Simulation summary

At the rMS-RPBEl level, Al2ZnCu5 in #65 (remark: doubtful: it includes the strain energy of another functional's geometry) shows an energy of formation of -0.21 eV per atom. According to LDA, MgPbSSe in #160 has an energy of formation of -0.95 eV per atom. At the PET-OMat-S+D3(BJ) (machine-learned potential) level, NbInTlCsTe4 in #23 shows an energy of formation of -0.40 eV per atom. According to WC, PbHg3S4 in I-42m (remark: doubtful: it includes the strain energy of another functional's geometry) has an energy of formation of -0.21 eV per atom. At the MS2 level, PdMoTa2 in #123 (remark: doubtful: it includes the strain energy of another functional's geometry) shows an energy of formation of -0.20 eV per atom. At the r2SCAN level, Zn2AuHf in #216 shows an energy of formation of -0.30 eV per atom. According to HSE06, Ba2CaTe3 in P-3m1 (remark: doubtful: it includes the strain energy of another functional's geometry) has an energy of formation of -1.96 eV per atom. At the r2SCAN level, SnAlV6 in #38 shows an energy of formation of -0.14 eV per atom. According to PET-OMAD-S (machine-learned potential), AgTi6Sb2 in #189 has an energy of formation of -0.29 eV per atom. At the r2SCAN-L level, Cu2TaTiGe4 in #99 (remark: doubtful: it includes the strain energy of another functional's geometry) shows an energy of formation of -0.21 eV per atom. At the LDA level, ordered Ba0.5Ca0.5As in #187 shows an energy of formation of -1.12 eV per atom. According to PBEsol, WVNbSi6 in #42 has an energy of formation of -0.51 eV per atom.